First-principles data

Within CCSD(T)//PBE0-D3(BJ), the gas-phase reaction [LaBr3]2 → 2 LaBr3 (remark: not checked against measurements) is found to have a Δ_dissH(298 K) of 207.3 kJ mol⁻¹.
gaseous Hhfac (name: hexafluoroacetylacetone (enol)) was studied in binary-encounter-Bethe (BEB) theory on Hartree-Fock orbitals with an ωB97M-V threshold (remark: not checked against measurements), where its Maxwellian-averaged ionization rate coefficient at an electron temperature of 2 eV equals 8.5e-17 m³/s, its Maxwellian-averaged ionization rate coefficient at an electron temperature of 3 eV equals 8.5e-16 m³/s, its Maxwellian-averaged ionization rate coefficient at an electron temperature of 5 eV equals 7.6e-15 m³/s and its Maxwellian-averaged ionization rate coefficient at an electron temperature of 10 eV equals 5.8e-14 m³/s.
Within harmonic transition-state theory on RPBE//rev-vdW-DF2, the dissociation step *IrH(PF3)2 → *IrH(PF3) + *PF3 on the (110) facet of IrAl terminated by both Al and Ir (remark: only an estimate, as no saddle converged) is found to have a log10 of the forward rate constant in s⁻¹ at 200 °C of -0.9, a log10 of the forward rate constant in s⁻¹ at 300 °C of 1.4, a log10 of the forward rate constant in s⁻¹ at 400 °C of 3.1 and a base-10 logarithm of the per-site reverse rate constant in s⁻¹ at 300 °C and unit coverages of -0.7.
Within hybrid DFT (HSE06), the oxygen interstitial (O(i)) in ScAl7N8 (Cm) (chemically ordered alloy, elemental reservoirs (Δμ_i = 0 for all species)) (remark: a lower state may be missing; not checked against measurements) is found to have a defect formation energy at mid-gap of 0.47 eV, a defect charge state q (E_F at midgap) of 0.00 e, a formation energy in the +2 charge state with the Fermi level at the valence band maximum of -0.67 eV, a formation energy in the +1 charge state with the Fermi level at the valence band maximum of -0.67 eV, a formation energy in the 0 charge state with the Fermi level at the valence band maximum of 0.47 eV and a formation energy in the -2 charge state with the Fermi level at the valence band maximum of 6.90 eV.
InAs (F-43m) at 6.25% Te occupancy of the As site (1.1×10²¹ Te atoms per cm³) (non-SOC calculation, ordered array of charge-neutral dopants, undoped r2SCAN+rVV10 cell parameters) was studied in DFT (r2SCAN) (remark: not checked against measurements; the sampled k-points may miss some valleys), where its Fermi level referenced to the CBM in the charged, jellium-compensated undoped cell with as many conduction electrons equals 1.451 eV.
C substituting for one Ru atom 2.3 Å beneath the stepped Ru(10-15) surface (off-site relaxation of C) was studied in RPBE on rescaled rev-vdW-DF2 geometries (remark: the same calculation in rev-vdW-DF2 missed its lab check on pure metals), where its C-on-Ru formation energy E_form (chemical potentials: gas-phase CH4 − 2 H2 for C, elemental solid for Ru) equals 3.11 eV and its segregation energy E_seg with respect to the same type of site at a depth of 3.9 Å (negative if this site is favoured) equals -1.27 eV.
Substitutional sodium (Na(W)) in W (Im-3m) was studied in optB86b-vdW on r²SCAN geometries (remark: not checked against measurements), where its solution energy of Na relative to bulk Na equals 3.50 eV.
gaseous Rh(C2H4)(acac) (acac: acetylacetonate) was studied in PW6B95-D3(BJ)//ωB97X-D3(BJ), where its spin-state energy of the triplet with respect to the singlet equals 39.2 kJ mol⁻¹.
The reaction [C2H3O2]* + Ru(chd)(CO)3 → [C2H3O2]Ru(chd)(CO)2* + CO (Ru(chd)(CO)3 = tricarbonyl(1,3-cyclohexadiene)ruthenium) at a full inhibitor layer of acetic acid (bound by AcOH → C2H3O2* + ½ H2; 5.6 per nm²) on pristine (100) surface of TiN (1.78 nm² supercell, gas pressure 10 Pa) was studied in transition-state theory on optB88-vdW//r²SCAN+rVV10 (remark: not checked against measurements; from a constrained structure, not a true saddle; its electronic state is in doubt; the final products' energy is unknown; with estimated vibrations), where its log10 of the net rate per site in s⁻¹ at 150 °C, ignoring competing reactions equals -45.5, its log10 of the net rate per site in s⁻¹ at 250 °C, ignoring competing reactions equals -37.4 and its log10 of the net rate per site in s⁻¹ at 350 °C, ignoring competing reactions equals -31.8.
Within PBEsol (partly with r²SCAN force constants) + T-matrix and Boltzmann transport, a vacancy on the O sublattice of rutile SnO2 (P4_2/mnm) (+2 charge state, excluding phonon scattering by free carriers, isotropic average) (remark: the same calculation in r2SCAN missed its lab check on dopants that give free carriers; the defect's scattering is probably a little low; a lower structure may have been missed; this charge state may not be the stable one) is found to have a k_L (300 K, defect conc. 1e17 cm⁻³) of 38.4 W/m-K, a κ_L at room temperature with 1 × 10¹⁸ defects/cm³ of 38.2 W/m-K, a k_L (300 K, defect conc. 1e19 cm⁻³) of 36.8 W/m-K, a κ_ph (T = 300 K, N_def = 1 × 10²⁰ cm⁻³) of 28.1 W/m-K and a lattice thermal conductivity κ_L (300 K, 1e21 defects/cm³) of 12.8 W/m-K.
A surface O atom (bonded to H and Si, and to Mo of the adsorbate; donating an H bond to O; 0.9 Å below the adsorbate-free surface's top heavy atom) beside reacted Mo(NMe2)4 (turned into C8H25MoN4 (with H from the slab, on O)) on amorphous SiO2 with 4.1 OH per nm² (coverage 0.69 per nm²) was studied in r²SCAN+rVV10 (remark: one small patch, and a learned potential made the glass; the surface is metastable, as it has a lower form; other products may be lower), where its oxygen–hydrogen bond length equals 0.98 Å, its oxygen–silicon bond length equals 1.65 Å, its length of the O-Mo bond to the adsorbed species equals 2.38 Å and its hydrogen-bond distance from the donated H to the O acceptor equals 1.86 Å.
the gas-phase dissociative ionization e⁻ + AlMe2Et → AlMeEt⁺ + CH3 + 2 e⁻ was studied in ωB97M-V//ωB97X-D3(BJ) (remark: not checked against measurements), where its 0 K thermochemical threshold energy equals 9.57 eV.
Te on S's site at the I2 stacking fault on (0001) in CdS (P63mc) (charge 0) was studied in HSE06 on r²SCAN geometries (remark: not checked against measurements), where its ΔE_seg (site adjacent to the fault plane, nearest position, negative = segregation favored) equals -0.027 eV.
gaseous CuCl(thf)⁻ (doublet, in loosely held pieces, anion of: chloro(tetrahydrofuran)copper) was studied in ωB97X-D3(BJ), where its Cu-Cl internuclear distance equals 2.224 Å and its Cu-O internuclear distance equals 5.449 Å.
the reaction 3 Ir(acac)(CO)2(g) + 5 SiH3N(CH3)2(g) → Ir3Si5(s) + 3 CH3C(O)CHCCH2(g) + 2 CH3NCH2(g) + 3 HCN(g) + 9 CO(g) + 35/2 H2(g) (acac: acetylacetonate) was studied in RPBE//rev-vdW-DF2 (remark: this method missed its lab check, putting depositions too far uphill), where its ΔE_elec of reaction equals 17.38 eV, its reaction free energy at 200 °C with each gas at 1 bar equals -3.20 eV, its reaction free energy at 300 °C with each gas at 1 bar equals -6.74 eV and its reaction free energy at 400 °C with each gas at 1 bar equals -10.32 eV.
Within harmonic transition-state theory on optB88-vdW//rev-vdW-DF2, the loss of one CH3C(CH2)CH3 ligand from Ti(CH3C(CH2)CH3)Br3* to form TiBr3* and CH3C(CH2)CH3* on aluminum-terminated Al3Ti(110) (remark: the same calculation in rev-vdW-DF2 missed its lab check on barriers) is found to have a log10 of the forward rate constant in s⁻¹ at 200 °C of 8.5, a log10 of the forward rate constant in s⁻¹ at 300 °C of 9.3 and a log10 of the forward rate constant in s⁻¹ at 400 °C of 9.9.
Within HSE06-D3//r²SCAN+rVV10, HCOOH adsorbed on Si(111), with one CH3 on each top Si atom (coverage 0.87 per nm², intact) (remark: not checked against measurements) is found to have a ΔE_ads (negative means binding) of -0.22 eV.
regular O atom near the a-HfO2/a-In2O3 interface (3.2 Å into the amorphous HfO2 from interface 1, total charge +1, reaction: O-H → H on another O, sought towards the channel's middle) was studied in HISS (remark: one path at one site in one model; not checked against measurements), where its energy barrier from the initial state to the transition state equals 0.53 eV, its reverse activation energy equals 0.94 eV and its energy of the final state relative to the initial state equals -0.41 eV.
the α-MoO3(010)-supported Cu_6 cluster (bare support) (lowest total energy among the structures sampled, no cluster-surface reaction) was studied in rev-vdW-DF2 (remark: the same calculation in r2SCAN+rVV10 missed its lab check; may include a change of the surface itself; an atom lies within the surface), where its dissociation energy for loss of one atom as an isolated adatom equals 0.51 eV.
Within r²SCAN+rVV10, (1-ethyl-1,4-cyclohexadiene)(ethylbenzene)ruthenium adsorbed on a-Al2O3 with a surface OH coverage of 7.2 per nm² (1.11 nm² surface unit cell) (remark: one patch of a glass that a learned potential made; the slab has a lower form) is found to have a shortest H–Al distance between the molecule and the surface (H in the molecule, Al in the surface) of 2.75 Å and a q_Bader of the adsorbed molecule of 0.02 e.
Within ωB97M-V//ωB97X-D3(BJ), TiF(OH)3⁺ → F⁺ + Ti(OH)3 in the gas phase (remark: not checked against measurements) is found to have a ΔE of dissociation at 0 K of 12.23 eV.
An In atom (neighbours O at 2.06, 2.10, 2.12, 2.16, 2.40 and 2.64 Å; nearest metal Ga at 3.18 Å; 4.85 Å from the defect) at an O vacancy (charge +1; the missing O was bonded to 1 In, 1 Ga and 1 Zn; nearest metals Ga at 1.9 Å, Zn at 2.0 Å, In at 2.9 Å, Ga at 3.1 Å and Ga at 3.2 Å) in amorphous In-Ga-Zn oxide (In:Ga:Zn = 1:2:1) was studied in LAK on r²SCAN geometries (remark: not checked against measurements; a learned potential made the glass; the isotropic part lacks core polarization; this form is never the stable one in HSE06), where its ¹¹⁵In Fermi contact hyperfine coupling equals 61.4 MHz, its ¹¹⁵In A-tensor principal value (smallest by absolute value) equals 59.0 MHz, its ¹¹⁵In hyperfine interaction along the principal axis of second-strongest coupling equals 59.6 MHz and its largest-magnitude principal value of the ¹¹⁵In hyperfine tensor equals 65.4 MHz.
Within LAK + Boltzmann transport with a constant mean free path, ZrGa (I4_1/amd) (r²SCAN geometry) (remark: not checked against measurements) is found to have a three-axis-averaged transverse orbital Δρ/ρ(0) at Bℓ = 100 T nm (ℓ the mean free path) of 0.96 %, a three-axis-averaged transverse orbital Δρ/ρ(0) at Bℓ = 1000 T nm (ℓ the mean free path) of 41 %, an orbital Δρ_∥/ρ_0 averaged over three axes at Bℓ = 100 T·nm of 0.33 % and an orbital Δρ_∥/ρ_0 averaged over three axes at Bℓ = 1000 T·nm of 10 %.
Within HSE06-D3(BJ)//r²SCAN+rVV10, the etch step (*N)2SiF2 + HF(g) + NH3(g) → (*N)SiF3 + *NH + NH3(g) (HF breaking the Si-N back bond, with NH3 as the proton's relay; once the site has reacted with 1 HF; the site also has a dative bond to *NH2) on (0001) surface of β-Si3N4 terminated by OH (6.0 nm⁻²) and NH (6.0 nm⁻²) (1.50 nm² supercell) (remark: not checked against measurements; the surface is metastable, as it has a lower form) is found to have an energy of the separated products relative to the separated reactants of -0.68 eV and a ΔE_rxn from isolated reactants to adsorbed products (before desorption) of -1.30 eV.
Within r²SCAN-D4//PBE0-D3(BJ), the gas-phase reaction Zr(NiPr2)(OMe)3 → ZrH(OMe)3 + iPrN=CMe2 (remark: not checked against measurements; the saddle lies below the separated products) is found to have an enthalpy of activation at 298 K (one step) of 142.5 kJ mol⁻¹.
Within RPBE on rescaled r²SCAN geometries, an isolated 1.81 nm thick (111) slab of RuAl (Pm-3m) (21 atomic layers, Al-terminated on both sides, T = 300 K, transport along [10-1]) (remark: not checked against measurements) is found to have a G_ball/W (ΔE_F = -0.2 eV) of 20.7 G₀/nm, a G_ball/W (ΔE_F = -0.1 eV) of 20.6 G₀/nm, a G_ball/W (ΔE_F = +0.1 eV) of 17.5 G₀/nm and a G_ball/W (ΔE_F = +0.2 eV) of 15.3 G₀/nm.
Within hybrid DFT (HSE06), an O vacancy near the interface of Al2O3 on GaN(0001) (3.8 Å into the amorphous Al2O3 from interface 2, the N face, (000-1), of GaN against Al2O3, at a site bonded to 4 Al, Fermi level at the VBM of GaN, against O2 molecules) (remark: one site in one model; not converged with the cell's size; a lower structure may be missing; not checked against measurements) is found to have an E_form(q = +2) of -0.14 eV.
Within DFT (r2SCAN), an O atom (bonded to 3 Al at 1.78 to 1.82 Å; 2.7 Å from the defect's centre; 3.8 Å into the amorphous Al2O3 from the electrode's outer plane) at an O vacancy (3.9 Å into the amorphous Al2O3 from the electrode's outer plane) in a stack of TiN(001)/a-Al2O3/TiN(001) (+5.2 O/nm²) (remark: one small model of the interface; the stack has a lower, rebuilt form) is found to have an oxygen net charge from Bader partitioning of the ground-state density of -1.74 e and an occupancy gain of the atom carrying the core hole (states within about ±1 eV of E_F) of 0.00.
Within ωB97M-V//ωB97X-D3(BJ), gaseous W(CO)3(CNMe) (name: tricarbonyl(methyl isocyanide)tungsten) (remark: not checked against measurements) is found to have an adiabatic electron affinity (AEA) of 1.45 eV.
Within ωB97X-D3(BJ), the transition state for WCl5 + HOSiH2OSiH2OH → W(OSiH2OSiH2OH)Cl4 + HCl in the gas phase (doublet path; path: proton relay through the neighboring OH; second reactant: a molecular model of a pair of neighbouring silanols; surface modeled: silica) is found to have a r_W–O (forming bond) of 1.95 Å, a Mayer's bond order for the nascent tungsten-oxygen bond of 0.81, a r_H–Cl (forming bond) of 1.85 Å, a Mayer's bond order for the nascent hydrogen-chlorine bond of 0.27, a r_H–O (forming bond) of 1.01 Å and a Mayer's bond order for the nascent hydrogen-oxygen bond of 0.83.
An In atom (with a share of the trapped electrons; neighbours O at 2.14, 2.15, 2.19, 2.25 and 2.41 Å; nearest metal In at 2.85 Å; 1.7 Å from the defect) at an O vacancy (charge 0; the missing O was bonded to 2 In, 1 Ga and 1 Zn; nearest metals In at 1.5 Å, In at 1.7 Å, Ga at 2.3 Å, Zn at 2.9 Å and Ga at 3.4 Å) in non-crystalline In–Ga–Zn oxide with [In]:[Ga]:[Zn] = 3:1:2 was studied in r²SCAN ΔSCF (remark: not checked against measurements; a learned potential made the glass; includes a lasting rearrangement of the glass), where its ΔE_B(In 3d) with respect to the pristine-film In average equals -0.30 eV.
An O atom (bonded to 3 In at 2.05 to 2.13 Å) in non-crystalline In–Ga–Zn oxide with [In]:[Ga]:[Zn] = 2:3:1 (defect-free, melt-quenched sample 2) was studied in LAK on r²SCAN geometries (remark: such values missed their lab check; a learned potential made the glass), where its ¹⁷O C_Q equals -3.87 MHz.